First-principles data

Crystal  Symmetry  Case  Functional  Result
Al2CuRh  No. 225  neutral Al vacancy defect, 32-atom cell  hybrid DFT (HSE06)  electronic DOS in a window of about ±0.4 eV centered on the Fermi energy 0.288 states/eV per atom
As4CoNi3Y2  No. 21  -  DFT (r2SCAN)  electronic DOS in a window of about ±0.4 eV centered on the Fermi energy 0.331 states/eV per atom; spin polarization near EF 4.83 %; highest spin magnetic moment among all atomic sites 1.394 Bohr magnetons
FeNZr3  No. 63  -  hybrid DFT (HSE06)  electronic DOS in a window of about ±0.4 eV centered on the Fermi energy 0.426 states/eV per atom
Mn3Si  No. 59  -  PET-OMat-S (machine-learned potential)  lowest Γ-point phonon frequency excluding acoustic modes (imaginary reported as negative) 99.62 cm^-1
Al2CaLaSi2  No. 164  -  vdW-DF-cx  electronic DOS in a window of about ±0.4 eV centered on the Fermi energy 0.429 states/eV per atom
HInKSb(11-20) slab  No. 160  13.6 Å film  HISS  ionization potential (IP) 4.45 eV
B4Mn  -  (010)-oriented slab, about 11 Å thick  DFT (PBEsol)  theoretical Eg 0.00 eV
RhSnU  No. 189  neutral Sn vacancy defect, 27-atom cell, from the pure elements  SevenNet-l3i5 (machine-learned potential)  formation energy 1.67 eV